At the r2SCAN level, Cl_i in titanium diboride [P6/mmm] (most stable site, Cl next to 1 B and 3 Ti) shows a shortest chlorine-boron distance of 1.71 angstrom, a shortest chlorine-titanium distance of 2.11 angstrom and a Cl offset from the nearest ideal B position of 1.24 angstrom.